First-principles data

formula & functional & remark & result \\
\hline
H interstitial in amorphous In-Hf-Zn-O (In:Hf:Zn = 3:1:2) & HSE06 (relaxed in HSE06) & a learned potential made the glass; not checked against measurements; the RPA puts such levels lower in energy; some of its traps are shallow in r2SCAN, and may ionise in a larger cell & σ over samples of E(+1/-1), each charge state at its most stable site 0.19 eV \\
hydrogen interstitial (H_i) in amorphous Sn-Zn oxide with Sn:Zn = 1:1 & HSE06 (relaxed in HSE06) & a learned potential made the glass; not checked against measurements; the RPA puts such levels lower in energy & standard deviation across samples of the (+1/-1) charge transition level, using the most stable site for each charge state (hydride only for charge -1) 0.08 eV \\
hydrogen interstitial (H_i) in amorphous In-Mg oxide with In:Mg = 5:1 & r²SCAN & a learned potential made the glass; not checked against measurements; the RPA puts such levels lower in energy & standard deviation across samples of the (+1/-1) charge transition level, using the most stable site for each charge state (hydride only for charge -1) 0.11 eV \\
H interstitial in amorphous In-Sn-Zn-O (In:Sn:Zn = 1:1:1) & HISS & a learned potential made the glass; not checked against measurements; some of its traps are shallow in r2SCAN, and may ionise in a larger cell & σ over samples of E(+1/-1), each charge state at its most stable site 0.28 eV \\
interstitial H in amorphous In2O3 (in cells of 150 atoms) & HSE06 (relaxed in HSE06) & a learned potential made the glass; not checked against measurements; the RPA puts such levels lower in energy & standard deviation across samples of the (+1/-1) charge transition level, using the most stable site for each charge state (hydride only for charge -1) 0.08 eV \\